{"compound": "PdPtSbSn", "space_group": "P3m1", "method": "DFT-PBE", "remark": "doubtful: it includes the strain energy of another functional's geometry", "E_form [eV atom⁻¹]": -0.38}
{"compound": "hexagonal CrSi2", "method": "SevenNet-0 (machine-learned potential)", "E_form [eV atom⁻¹]": -0.41, "experimental value": "formation enthalpy = -80 kJ/mol (298 K)"}
{"compound": "geikielite (TiMgO3)", "system": "(0001) slab, 18.5 Å film", "method": "DFT-PBE", "remark": "doubtful: it includes the strain energy of another functional's geometry", "surface energy per unit area [J m⁻²]": 1.06}
{"compound": "Zn2C", "space_group": "P42/mnm, No. 136", "method": "PET-MAD-S 1.6 (machine-learned potential)", "modulus of rigidity (Hill average) [GPa]": 69.24, "VRH Young's modulus [GPa]": 176.8, "single-crystal elastic constant C11 [GPa]": 169.7, "single-crystal elastic constant C12 [GPa]": 130.4, "single-crystal elastic constant C13 [GPa]": 77.37, "single-crystal elastic constant C33 [GPa]": 282.4}
{"compound": "CoNi2Cu", "space_group": "P4mm", "system": "(110) surface, 3.5 Å film", "method": "PET-OMat-S (machine-learned potential)", "surface energy per unit area [J m⁻²]": 2.18}
{"compound": "HfZr4O10", "space_group": "I4/m", "system": "(101) surface, 8.5 Å film", "method": "PBE0@PBE", "EA [eV]": 1.40}
{"compound": "Au3PS3", "space_group": "R3c, No. 161", "method": "PBE+D3", "mh* (harmonic average over directions) [mₑ]": 1.001}
{"compound": "Na4H3F", "space_group": "P4/mmm", "system": "(110) surface, 7.1 Å film", "method": "DFT-PBEsol", "ionization potential [eV]": 4.24}